First-principles data

compound  symmetry  case  method  remark  near-Fermi-level density of states (DOS, window half-width ≈ 0.4 eV) [states/eV per atom]
W4V2CN5  P3m1  sulfur replacing nitrogen (site 5 of 5), x_S = 5%  HSE06  doubtful: the cells may differ in a second way, such as a distortion that only some of them made, so their differences needn't come from the stated change  0.159
InTi2N MAX phase  -  tin replacing titanium, 1/16 substitution  HSE06  -  0.360
Nb5BGe3  P63/mcm  -  HSE06  -  0.379
Ba2Pt4InSn  P-3m1  neutral Pt vacancy (next to 3 In and 3 Pt), 32-atom cell  HSE06  -  0.375
ordered CdSe0.5Te0.5  P4/nmm  gallium replacing cadmium (next to 1 Se and 5 Te), x_Ga = 6.25%  MS1  -  0.200
Ru2ZrSc  Fm-3m  neutral zirconium-on-ruthenium antisite defect, supercell of 32 atoms  r2SCAN  doubtful: the average over energy may be far from the value at the Fermi level itself, and can even change the other way  0.488
Ca2Rh4InSb3  C222  -  TM  -  0.563
MgMoPd6  P4/mmm  Li substituting for Pd (next to 4 Mo and 8 Pd), 1 in 24  PBEsol  -  0.570